First-principles data

crystal, case, theory, remark, result
"OH-terminated m-HfO₂(-111) (terminal OH: 2.3 nm⁻², bridging OH: 2.3 nm⁻²)", "surface Hf atom (bonded to 6 O, and to O of the adsorbate; 1.8 Å below the adsorbate-free surface's top heavy atom; one of 2 alike) beside reacted MeSO3H (split into CH3O3S (on Hf) and H (on O)), coverage 0.76 per nm²", PBEsol ΔSCF on r²SCAN+rVV10 geometries, "its lab check passed, but had no case like this; other products may be lower; less sure for a transition metal in a compound", ΔEB(Hf 4f7/2) relative to the substrate line 0.13 eV
"Si(100)-(2×1), with one OH and one H on each dimer, and every OH on the same side of the row", "Hf atom (bonded to 4 I, and to O of the surface) of intact adsorbed HfI4, coverage 0.85 per nm²", r²SCAN ΔSCF on r²SCAN+rVV10 geometries, "not checked against measurements; less sure, as electrons probably drifted into a level that the hole pulls down; less sure for a transition metal in a compound", XPS chemical shift of Hf 4f7/2 vs. Hf bonded to 4 I in HfI₄(g) -1.73 eV; screening term in ΔEB(Hf 4f7/2) relative to Hf bound to 4 I in HfI₄(g) -1.18 eV
amorphous SiO2 with 4.1 Si-CH3 per nm², "Hf atom (in Cl3Hf; bonded to 3 Cl, and to O of the surface) of reacted HfCl4 (split into Cl3Hf (on O) and Cl (on Si)), coverage 0.69 per nm²", r²SCAN ΔSCF on r²SCAN+rVV10 geometries, "not checked against measurements; one small patch, and a learned potential made the glass; other products may be lower; less sure for a transition metal in a compound", XPS chemical shift of Hf 4f7/2 vs. Hf bonded to 4 Cl in HfCl₄(g) -1.51 eV; initial-state contribution to the Hf 4f7/2 core-level shift relative to Hf bonded to 4 Cl in gas-phase HfCl₄ -0.95 eV; screening term in ΔEB(Hf 4f7/2) relative to Hf bound to 4 Cl in HfCl₄(g) -0.56 eV
β-Si3N4(0001) with 6.0 F and 6.0 NH per nm², "Hf atom (in C4H12HfO4; bonded to 4 O, and to F of the surface) of reacted Hf(OMe)4 (turned into C4H12FHfO4 (with F from the slab, on Si)), coverage 0.67 per nm²", PBEsol ΔSCF on r²SCAN+rVV10 geometries, not checked against measurements; other products may be lower; less sure for a transition metal in a compound, core-level Hf 4f7/2 binding-energy shift (relative to Hf bonded to 4 O in gaseous Hf(OMe)4) -0.15 eV